Task: estimate the r2SCAN on r2SCAN+rVV10 geometries result for a surface Pd atom (bonded to 9 Pd, and to C and Al of the adsorbate; 0.2 Å above the adsorbate-free surface's top heavy atom) beside the adsorbed product of the step AlMe3 → AlMe2* + Me* on bare (111)-oriented palladium surface (coverage 0.95 × 10¹⁴ cm⁻²) (remark: the product may have lower forms).
Answer: ground-state Bader charge of Pd -0.12 e and Bader charge on core-ionised Pd, counting the hole's positive charge 0.09 e